## Nb₃Se₃S (P6₃/m)
r2SCAN results
volume: 20.9 Å³/atom

## Y5UN6 (C2/m)
r2SCAN results
bulk modulus: 175 GPa

## Hg₄BeSe₅ (I-4), H interstitial
the study of a defect in HSE06 (with r2SCAN+rVV10's lattice and size correction) results
formation energy of interstitial H⁺ at the valence-band top, from H2 gas, by HSE06: 0.56 eV

## Mg₂Zr₂Ag (I4/mmm), (110) slab
the study of adsorption in BEEF-vdW (on RPBE's structures) results
spread of the adsorption energy of H over BEEF-vdW's ensemble: 0.08 eV

## LiAg4In3 (P-1)
r2SCAN results
bulk modulus: 70 GPa

## Fe₂RhB₂ (P4/mbm), (211) slab
r2SCAN results
surface energy: 2.17 J/m2

## Pt₃Ag₂ (R-3m), Ne interstitial
r2SCAN results
binding energy of one added Ne atom: -5.75 eV
volume that one added Ne atom takes up: 22.0 Å³
change of the cell's net moment with one Ne atom added: 0.00 μB

## Ca₂Ir₂Ga (Immm), (001) slab
r2SCAN results
surface energy: 0.91 J/m2

## SrSiO₃ (P-1), Be interstitial
r2SCAN results
volume that one added Be atom takes up: 24.6 Å³
change of the cell's net moment with one Be atom added: 0.00 μB

## GaSe (P-6m2)
r2SCAN+rVV10 results
shear modulus: 20 GPa
Young's modulus: 49 GPa

## Cu₂MgSiSeS₃ (Pmn2₁)
r2SCAN results
volume: 19.4 Å³/atom

## antiperovskite Ti₃InC (Pm-3m)
r2SCAN results
shear modulus: 98 GPa
Young's modulus: 244 GPa

## Mn₂Co₂₁B₆ (Fm-3m)
r2SCAN results
bulk modulus: 201 GPa

## Sc₂O₃ (R-3c), substitutional Zn on the Sc site
the study of a defect (r2SCAN, along one configuration coordinate) results
width of the defect's emission band at half its height, at 300 K: 0.59 eV
defect's Huang-Rhys factor: 12.8

## B11 TiAu (P4/nmm), (001) slab
r2SCAN results
surface energy: 1.58 J/m2

## Ho3TaO7 (C2221)
a search for surface states (r2SCAN) results
remark: 4f levels left out
theoretical semilocal surface band gap: 3.88 eV